DFT results

[HSE] (001)Ge/GeO2 structure (model no. 2), Ge atom (bonded to 5 O at 1.78 to 1.88 Å; 1.9 Å from the defect's centre; 5.0 Å into the amorphous GeO2 from the interface) at an O dangling bond (backed by one Ge) (charge -1; 4.4 Å into the amorphous GeO2 from the interface) in a stack (remark: one small model of the interface): intrinsic-atomic-orbital (IAO) charge of Ge (ground state) = 1.62 e